Computed values

| compound | case | functional | remark | binding energy E<sub>b</sub> of the molybdenum 3d5/2 level with respect to the Fermi energy after calibration to one experimental line [eV] | Mo 3d5/2 binding energy shift relative to the substrate peak [eV] |
|---|---|---|---|---|---|
| bare Mo(110) surface | surface Mo atom (bonded to 10 Mo, and to Cl and B of the adsorbate; 0.1 Å above the adsorbate-free surface's top heavy atom; one of 3 alike) beside intact adsorbed BCl3, surface concentration Γ = 0.89 nm⁻² | RPBE ΔSCF on r2SCAN+rVV10 geometries | its lab check passed, but had no case like this; at best metastable, as a reacted form is lower | 227.84 | -0.05 |